We ran HSE06 on r2SCAN+rVV10 geometries on a vacuum-separated Hf0.5Zr0.5O2 (001) slab containing 6 cation planes and constructed from the tetragonal structure (space group P42/nmc) (indexed on a 3.6 × 3.6 × 5.2 Å cell, Hf and Zr in alternate planes, with 1 NH3 taken up on each face per 26 Å² cell) (remark: not checked against measurements; the film left that phase as it relaxed, and what it became depends on the search; sensitive to the arrangement of H) and found that its abs(E_vac(top face) − E_vac(bottom face)) is 0.00 eV.